{"compound": "Ba3Cu4Zn2", "space_group": "C2/m", "method": "r2SCAN meta-GGA", "reflectivity for light of wavelength 450 nm [%]": 54, "reflectivity for light of wavelength 550 nm [%]": 59, "reflectivity for light of wavelength 633 nm [%]": 61, "reflectivity for light of wavelength 650 nm [%]": 62}
{"compound": "Sc2BiTe", "space_group": "Pbcm", "method": "r²SCAN+rVV10", "reflectivity for light of wavelength 450 nm [%]": 36, "reflectivity for light of wavelength 550 nm [%]": 39, "reflectivity for light of wavelength 633 nm [%]": 37, "reflectivity for light of wavelength 650 nm [%]": 37}
{"compound": "CaRh2Ga2B", "space_group": "P4/mmm", "method": "r2SCAN meta-GGA", "reflectivity for light of wavelength 450 nm [%]": 43, "reflectivity for light of wavelength 550 nm [%]": 38, "reflectivity for light of wavelength 633 nm [%]": 43, "reflectivity for light of wavelength 650 nm [%]": 46}
{"compound": "Y5SbS4", "space_group": "No. 71", "method": "r2SCAN meta-GGA", "reflectivity for light of wavelength 450 nm [%]": 16, "reflectivity for light of wavelength 550 nm [%]": 24, "reflectivity for light of wavelength 633 nm [%]": 57, "reflectivity for light of wavelength 650 nm [%]": 62}
{"compound": "Ca2PdAu", "space_group": "No. 225", "method": "r2SCAN meta-GGA", "reflectivity for light of wavelength 450 nm [%]": 52, "reflectivity for light of wavelength 550 nm [%]": 68, "reflectivity for light of wavelength 633 nm [%]": 74, "reflectivity for light of wavelength 650 nm [%]": 74}
{"compound": "NdAgAs2", "space_group": "No. 62", "method": "r2SCAN meta-GGA", "reflectivity for light of wavelength 450 nm [%]": 48, "reflectivity for light of wavelength 550 nm [%]": 46, "reflectivity for light of wavelength 633 nm [%]": 46, "reflectivity for light of wavelength 650 nm [%]": 46}
{"compound": "Mg2Pd2AgZn5", "space_group": "No. 127", "method": "r2SCAN meta-GGA", "reflectivity for light of wavelength 450 nm [%]": 68, "reflectivity for light of wavelength 550 nm [%]": 80, "reflectivity for light of wavelength 633 nm [%]": 82, "reflectivity for light of wavelength 650 nm [%]": 81}
{"compound": "Sr4RhAg3", "space_group": "No. 25", "method": "r2SCAN meta-GGA", "reflectivity for light of wavelength 450 nm [%]": 51, "reflectivity for light of wavelength 550 nm [%]": 57, "reflectivity for light of wavelength 633 nm [%]": 55, "reflectivity for light of wavelength 650 nm [%]": 54}